Simulation summary

[DFT-r2SCAN] Ba2CaZn3F12 in R-3m: formation energy = -3.32 eV per atom
[r²SCAN+U] Ti3O5 in P1: elastic constant (C24) = -8.2 GPa, elastic constant (C25) = -0.3 GPa, elastic constant (C26) = 4.6 GPa, elastic constant (C34) = 0.4 GPa, elastic constant (C35) = -0.2 GPa, elastic constant (C36) = 0.1 GPa